Computed values

- (-111) facet of monoclinic HfO2 bearing 2.3 terminal and 2.3 bridging hydroxyl (OH) groups per square nanometer, MoO2Cl2 adsorbed on a full inhibitor layer of (dimethylamino)trimethylsilane (bound by SiMe3(NMe2) + H* → SiC3H9* + C2H7N; 3.1 per nm²), less one molecule per cell,, lateral cell area 1.31 nm², under 10 Pa of gas: transition-state theory on rev-vdW-DF2//r2SCAN+rVV10 (remark: not checked against measurements; the reference layer relaxed to a lower form; with estimated vibrations) log₁₀ of the equilibrium fractional surface coverage of the undissociated molecule at 400 °C, reactions excluded -2.4